We ran r²SCAN+rVV10 with HSE06 band edges on an interstitial Fe atom ($\mathrm{Fe_{i}}$) in 3R-MoS$_2$ (#160) (each chemical potential set to the energy per atom of the pure element) (remark: a lower state may be missing; not checked against measurements) and found that its energy of defect formation with the Fermi level at the gap centre is 1.30 eV and its favoured charge state with the Fermi energy at the middle of the band gap is 1 e.
When *CH$_2$CH$_2$OH → *CH$_2$CHOH + *H over W(110) is calculated with harmonic transition-state theory on r²SCAN+rVV10//rev-vdW-DF2 (remark: the same calculation in rev-vdW-DF2 missed its lab check on barriers), the 200 °C forward rate constant, log10(k/s⁻¹) is 11.4, the 300 °C forward rate constant, log10(k/s⁻¹) is 11.6, the 400 °C forward rate constant, log10(k/s⁻¹) is 11.7 and the log10(k$_{rev}$/s⁻¹) at 300 °C, per site at unit coverages is 3.9.